Simulation summary

- AgInMnS3 (space group P1), +2% (001) biaxial strain, out-of-plane dimension fixed: hybrid DFT (HSE06) magnetic moment 0.00 μ_B/atom
- AlAuV (space group P6_3/mmc): r²SCAN+SOC (remark: not the ground state) magnetic moment 0.88 μ_B/atom
- Eu2O2Se (space group P-3m1), -3% uniaxial deformation along [11-20]: PBEsol+U magnetic moment 2.40 μ_B/atom
- CoMnZn4 (space group P4/mmm): DFT (LDA) magnetic moment 0.40 μ_B/atom
- Co2NiY3 (space group P4/mmm): PBEsol+SOC magnetic moment 0.17 μ_B/atom
- NbPt2Rh2VZn2 (space group C222): DFT-PBEsol (remark: doubtful: it relaxed to a cell whose proportions differ from the given one's by over 8%) magnetic moment 0.06 μ_B/atom
- FePt2Ti (space group Fmmm): DFT-PBEsol magnetic moment 0.60 μ_B/atom
- Cu4RuTi3 (space group P4/mmm): r²SCAN+D3(BJ)-ATM magnetic moment 0.02 μ_B/atom
- Ag2NiRu (space group Fm-3m): DFT-PBEsol magnetic moment 0.58 μ_B/atom
- AlIrTiW (space group F-43m), cell parameters taken from NbIrTiAl: LDA (VWN) magnetic moment 0.00 μ_B/atom
- CoPt2Sc3 (space group P4/mmm): LDA+SOC magnetic moment 0.00 μ_B/atom
- D022 GeMn3: N12 (remark: not the ground state) magnetic moment 1.15 μ_B/atom; vs experiment: saturation moment per atom 0.23 μB (D0_22, 298 K, composition Mn3.4Ge)
- As2BaCrNi (space group I-4m2), (100) plane strained biaxially by +3.6%: DFT (r2SCAN) (remark: doubtful) magnetic moment 0.40 μ_B/atom
- MoN2F4 (space group P-1), +0.8% uniaxial strain along [100]: DFT (LDA) magnetic moment 0.29 μ_B/atom
- MnPdNi2 (space group C2/m): hybrid DFT (HSE06) (remark: doubtful: it relaxed to a cell whose proportions differ from the given one's by over 8%) magnetic moment 1.51 μ_B/atom
- FeNNi2Zn (space group P4/mmm): LDA (VWN) magnetic moment 0.30 μ_B/atom
- CrTa3 (space group Pm-3n), cell parameters taken from Mo3Cr: DFT-PBEsol (remark: doubtful: two programs disagree under PBEsol) magnetic moment 0.02 μ_B/atom
- MnTe4Ti (space group P-3m1), 0.5 GPa: hybrid DFT (HSE06) magnetic moment 0.52 μ_B/atom
- AlCo2Ni (space group P4/mmm): r²SCAN+rVV10 magnetic moment 0.78 μ_B/atom
- hexagonal iron germanide (space group P6/mmm): AM05+SOC magnetic moment 0.68 μ_B/atom; vs experiment: FeGe (B20, P213): saturation moment per atom 0.5 μB (bulk, field-saturated helimagnet)
- SnTe4V (space group P-6m2): rVV10 magnetic moment 0.16 μ_B/atom
- Br2ErH (space group P6_3/mmc): LDA+U magnetic moment 0.75 μ_B/atom
- AsMn2PSe8 (space group P-1): rVV10 magnetic moment 0.38 μ_B/atom
- Ag3Ti2 (space group C2/m): AM05 magnetic moment 0.45 μ_B/atom
- Fe2ILiO6 (space group R3): DFT-PBEsol magnetic moment 0.00 μ_B/atom
- InNi3 (space group Pm-3m): HSEsol magnetic moment 0.36 μ_B/atom
- Au5Ti (space group Cmmm), 20 GPa: HSEsol magnetic moment 0.18 μ_B/atom
- Mn5Os (space group Cmmm): PBEsol+SOC (remark: doubtful: the run may have ended in a false, metastable or unconverged electronic or spin state) magnetic moment 0.00 μ_B/atom
- L12 Ni3Fe (space group Pm-3m): DFT (LDA) magnetic moment 1.14 μ_B/atom; vs experiment: saturation moment per atom 1.2 μB (Cu3Au type, ordered, approximate)
- Ba3Ca2Eu3Mg4 (space group I4/mmm): rVV10+U (remark: not the ground state) magnetic moment 1.84 μ_B/atom
- ordered MnAl0.5In0.5 (space group P4/mmm): optB88-vdW magnetic moment 1.35 μ_B/atom
- Al3Fe2Mn (space group Cmmm): PBEsol+SOC magnetic moment 0.00 μ_B/atom